formula; space group; case; method; remark; result
gaseous In(tBu)2; -; name: bis(tert-butyl)indium; ωB97M-V//ωB97X-D3(BJ); -; "energy of the optimised cation relative to the vertically ionised molecule -0.80 eV; anion energy change on optimisation from the neutral molecule's geometry -0.35 eV"
TiF4 adsorbed on bare Co(0001); -; coverage 1.19 per nm², intact; rev-vdW-DF2; -; minimum Ti-Co distance between adsorbate Ti and surface Co 2.37 Å
H on O's site in a stack of monoclinic HfO2(010) between TiN(001) electrodes with 3.7 more O per nm²; -; 10.0 Å from the electrode's outer plane at interface 1, in the monoclinic HfO2, at a site bonded to 3 Hf, 9.4×10¹³ per cm²; DFT (r2SCAN); one site in one model; "charge state q(EF = EF,electrode) 1 e; Bader charge transfer from defect to electrode, in electrons gained by the electrode 0.57; Bader charge of the H atom -0.64 e; closest-neighbor bond length of the H atom, to Hf 2.11 Å"
aqueous [Ru(NO3)3(H2O)3]; -; "octahedral, doublet, ligand bound by 3 O; ligand, in any protonation state: nitrate"; B3LYP-D4/C-PCM with 12 explicit outer waters; -; "Ru–O(ligand) distance (mean) 2.042 Å; mean ruthenium–oxygen distance for inner-sphere water ligands 2.056 Å; hydrogen-bond number NHB (donor: solute, acceptor: outer waters) 5; count of accepted hydrogen bonds from outer-sphere water 5"
Pt2Ga3; P-3m1; r2SCAN structure; r2SCAN with spin–orbit coupling + Boltzmann transport with a constant mean free path; not checked against measurements; "orbital MR (B ⊥ I, Bλ = 100 T nm, three-axis average) 0.81 %; orbital MR (B ⊥ I, Bλ = 1000 T nm, three-axis average) 28 %; orbital Δρ/ρ (B ∥ I, three-axis average, Bℓ = 100 T nm) 0.33 %; orbital Δρ/ρ (B ∥ I, three-axis average, Bℓ = 1000 T nm) 9.0 %"
beta-gallium oxide; C2/m; vacancy-C pair (V_{O}–C_{O}), charge +1, spin 1/2, on the O site with 3 Ga at a mean 1.91 Å and the O site with 4 Ga at a mean 2.01 Å, about Cs symmetry, nucleus: Ga with 4 O at 1.88 to 2.17 Å and 1 C at 1.91 Å, 1.91 Å from the atom with the most spin, mean of 2 alike; r2SCAN on HSE06 geometries; this charge is never the stable one; "⁶⁹Ga quadrupole coupling constant -57.6 MHz; N↑ − N↓ in the atom's Voronoi cell -0.003 electrons"
SiO₂/Si(111); -; "O atom (bonded to 2 Si at 1.62 Å with an angle of 130°; 2.8 Å from the defect's centre; 2.4 Å into the amorphous SiO2 from the interface) at an O vacancy (charge 0; 3.8 Å into the amorphous SiO2 from the interface) in a stack"; PBEsol ΔSCF on HSE06 geometries; "atoms' shifts narrowly missed their lab check; one small model of the interface"; "EB(O 1s, with defect) − EB(O 1s, same atom without defect) 0.08 eV; O 1s initial-state shift referenced to the same atom without the defect 0.13 eV; core-hole screening contribution to the O 1s shift with respect to the same atom in the absence of the defect -0.05 eV"
Cu(CH₃N(CH₃)CH₂C(CH₃)O)* → Cu* + CH₃N(CH₃)CH₂C(CH₃)O* over the Al-terminated θ-CuAl₂ (001) surface; -; -; RPBE//rev-vdW-DF2; "this method puts whole depositions too far uphill; the surface itself rearranges"; reaction energy relative to isolated adsorbed species, without coadsorbate interactions -0.22 eV
splitting of chemisorbed CH₃CH₂CH₂ into adsorbed CH₃CH₂CH and a hydrogen adatom on Al-terminated Al₃Ti(110); -; -; optB88-vdW//rev-vdW-DF2; not checked against measurements; reaction energy relative to isolated adsorbed species, without coadsorbate interactions 0.23 eV
the gas-phase dissociative ionization e⁻ + BCl2(OiPr) → BCl(OiPr) + Cl⁺ + 2 e⁻; -; -; CCSD(T)//ωB97X-D3(BJ); not checked against measurements; Eth (thermochemical, 0 K) 18.03 eV
ZnO (P63mc) with Sb on 2.08% of the Zn sites (8.8×10²⁰ cm⁻³); -; periodic array of neutral dopants, at the undoped r2SCAN lattice, site symmetry 3m, no spin-orbit coupling; HSE06 on r2SCAN geometries; "not checked against measurements; another form is close in energy, and other methods may prefer it"; Fermi level relative to the conduction band minimum of the undoped host at the same electron concentration with a jellium background 1.038 eV
breaking of the Si-O bond in a cluster model of SiO₂, SiF₃-OSi(OSiH₃)₃, on reaction with HF₂⁻ in the aqueous phase; -; plus 3 explicit H2O, etchant conc. 1 M, proceeding associatively; LC-ωPBE-D3(BJ)/SMD//B3LYP-D4; "this method missed its lab check; rough, as its top isn't a saddle"; "Δ‡G at 25 °C (greatest increase from the reactants or any preceding local minimum) 30.6 kJ/mol; log₁₀(k_TST/s⁻¹) per bond (25 °C, [etchant] = 1 M) 7.4"
InGaZnO4; P2/m; S on O's site, with its cations ordered, on the O site with 1 Ga + 3 In neighbours at a mean 2.15 Å, net spin 0 μB at charge +6 and 1 μB at charge +5, in a metastable form at charge +6; DFT (r2SCAN); "it has rearranged away from the named sites; the same atoms are lower as another defect; one charge is never the lowest (negative U); an unsure charge correction; from an extrapolated curve; such values missed their lab check"; "lattice relaxation energy in charge state +5, starting from the relaxed structure of charge state +6 1.66 eV; Huang–Rhys factor S for relaxation in charge state +5 from the geometry of charge state +6 59"
atomic H adsorbed on hydroxylated α-Al2O3(1-102), with 4.1 terminal OH and 4.1 bridging OH per nm²; -; 0.82 adsorbates per nm²; rev-vdW-DF2//r2SCAN+rVV10; not checked against measurements; "binding energy to the surface (negative if bound) -0.84 eV; adsorption energy relative to ½ H₂ 1.59 eV"
AlH(CH₃)₂ adsorbed on Al-terminated γ-TiAl(110); -; -; optB88-vdW//rev-vdW-DF2; the same calculation in rev-vdW-DF2 missed its lab check; "ΔE_ads (negative for stable adsorption) -1.50 eV; E_form (ref. Al(s), CH₄(g), H₂(g)) 0.11 eV"
t-phase ZrO₂ (P42/nmc) with 12.5 cation % La filled layer by layer into adjacent cation planes stacked along [010] of the polar phase and compensating vacancies at 3.12% of the O positions; -; variable-cell relaxation to zero stress, Zr₂₈La₄O₆₂ supercell; DFT (LDA); "the same calculation in r2SCAN+rVV10 missed its lab check; the tetragonal cell is distorted, and is tetragonal only on average"; relative energy (polar Pca2_1 phase = 0) -45.1 meV per formula unit
gas-phase oxidative addition Ru(C2H5)Cp(CO) + Si2H6 → Ru(C2H5)(SiH3)2Cp(CO); -; -; ωB97X-D3(BJ); the bond is only partly broken in the product; "entropy of reaction at 298 K and 1 bar -182.8 J/(mol K); zero-point energy difference (products minus reactants) 17.8 kJ/mol"
charge-compensated Y-doped tetragonal HfO₂ (P42/nmc) with Y on 6.25% of cation sites and vacancies on 1.56% of O sites; -; polar-phase (111) in-plane lattice, ε∥ = -1%, this phase in its lowest-energy epitaxial orientation, single quasirandom Hf₃₀Y₂O₆₃ supercell; r2SCAN+rVV10; the tetragonal cell is distorted, and is tetragonal only on average; "mass density 10.260 g/cc; effective polar phonon frequency 248 cm^-1"
transformation of SiHF₂(SiH₃) plus H₂O into SiF₂(OH)(SiH₃) plus H₂ under aqueous conditions; -; 1 M undissociated species in pure water, implicit solvent only; ωB97M-V/SMD//B3LYP-D4; checked against only a few measurements; "reaction free energy at 25 °C -97.5 kJ/mol; ΔrE (electronic) -83.4 kJ/mol"
amorphous indium gallium zinc oxide with an atomic ratio of In:Ga:Zn = 10:1:1; -; "In atom (neighbours O at 2.15, 2.16, 2.17 and 2.17 Å; nearest metal In at 3.24 Å; 1.95 Å from the defect) with the most spin in its sphere at an O vacancy (charge +1; the missing O was bonded to 3 In; nearest metals In at 2.0 Å, In at 2.2 Å, In at 2.3 Å, In at 3.1 Å and In at 3.6 Å)"; DFT (r2SCAN); "not checked against measurements; a learned potential made the glass; it may ionize in a larger cell; this method's Ga and In couplings were 30 to 70% too small in two measured radicals; the isotropic part lacks core polarization; this form is never the stable one in HSE06"; "isotropic ¹¹⁵In HFCC 2415 MHz; ¹¹⁵In hyperfine coupling tensor principal component (smallest in magnitude) 2345 MHz; intermediate-magnitude principal value of the ¹¹⁵In hyperfine tensor 2352 MHz; principal ¹¹⁵In hyperfine coupling constant of greatest magnitude 2548 MHz"
inward diffusion of B at the Ru/Si-terminated CsCl-type RuSi(110) surface; -; 1.4 B atoms/nm², from the lowest-energy site within 2.15 Å below the surface to the lowest-energy site at a depth of 2.15–4.3 Å; BEEF-vdW + harmonic transition-state theory on rescaled rev-vdW-DF2 geometries and vibrations; "not checked against measurements; a host atom moved far off its site"; "decadic logarithm of the 200 °C rate coefficient in s⁻¹ -17.0; decadic logarithm of the 300 °C rate coefficient in s⁻¹ -11.8; decadic logarithm of the 400 °C rate coefficient in s⁻¹ -8.2"
SiH₃(NiPr₂) adsorption on Si(100)-2×1 with a single Cl on each atom of every dimer; -; not dissociated, surface concentration 0.85E14 cm-2; r2SCAN+rVV10; -; "net atoms-in-molecules (Bader) charge on the adsorbate 0.02 e; vacuum-level change caused by the adsorbate -0.18 eV"
doubly H-occupied O vacancy in amorphous indium gallium zinc oxide (In:Ga:Zn = 1:2:1); -; site-averaged, Fermi level at the conduction band minimum (n-type limit), ½O₂ and ½H₂ references; HSE06 (relaxed in HSE06); "a learned potential made the glass; not checked against measurements"; "E_f (q = +2) 2.76 eV; E_f (q = 0) 3.74 eV"
gaseous RuOF3; -; name: trifluorooxoruthenium; B2GP-PLYP-D3(BJ)//ωB97X-D3(BJ); not checked against measurements; "vertical ionisation energy (VIE) 11.06 eV; adiabatic ionization potential 10.79 eV; vertical first electron affinity 2.73 eV"
gas-phase electron-impact dissociative ionization VCl + e⁻ → Cl⁺ + V + 2e⁻; -; -; PBE0-D3(BJ)//ωB97X-D3(BJ); "not checked against measurements; a ground state's spin is unsure"; Eth (thermochemical, 0 K) 17.65 eV
titanium disilicide; Fddd; free-standing (001) nanofilm (thickness 1.07 nm), a < b < c setting, 5 atomic planes; RPBE on rescaled r2SCAN geometries; this method missed its lab check on elements' work functions; electron work function 3.56 eV
bare Ru(0001); -; -; PBEsol on r2SCAN+rVV10 geometries; -; vacuum work function 5.2 eV
amorphous oxide of Ga and Zn in the atomic ratio 1:2; -; "O atom (bonded to 1 Ga and 3 Zn; 2.99 Å from the defect) at interstitial H (charge -1; as a hydroxyl; nearest metals Zn at 2.4 Å, Ga at 2.5 Å, Zn at 2.5 Å, Zn at 2.5 Å and Ga at 3.0 Å)"; HSE06 on r2SCAN geometries; "such values missed their lab check; a learned potential made the glass; metals trap two of the electrons, and in HSE06 such forms are almost never as stable as charge +1"; ¹⁷O NMR quadrupolar coupling parameter C_Q -3.47 MHz
PH₂* → PH* + H* on Rh(211); -; -; rev-vdW-DF2; not checked against measurements; reaction energy relative to isolated adsorbed species, without coadsorbate interactions -1.40 eV
α-quartz SiO2; P3221; C on Si's site next to a vacancy of O, charge -1, spin 1/2, about C1 symmetry, nucleus: Si with 4 O at 1.60 to 1.64 Å, 2.78 Å from the atom with the most spin; DD-PBE0 on HSE06 geometries; -; N↑ − N↓ in the atom's Voronoi cell 0.014 electrons
splitting of chemisorbed SiHBr into adsorbed SiH and a bromine adatom on Si-terminated Mo₃Si(110); -; -; harmonic transition-state theory on RPBE//rev-vdW-DF2; -; "log₁₀ of the forward rate constant kf (s⁻¹) at 200 °C 8.4; log₁₀ of the forward rate constant kf (s⁻¹) at 300 °C 9.2; log₁₀ of the forward rate constant kf (s⁻¹) at 400 °C 9.8; log10 of the reverse rate constant in s⁻¹ at 300 °C, per site at unit coverages 9.7"
Sc on W's site in free-standing monolayer 2H-WSe2; -; -; dielectric-dependent range-separated hybrid r2SCAN; such values missed their lab check; "(2-/-) thermodynamic transition level above the valence band edge 2.08 eV; (2-/-) thermodynamic transition level below the conduction band edge 0.50 eV; charge-state transition energy E(-1/-2) on the absolute vacuum scale -3.69 eV"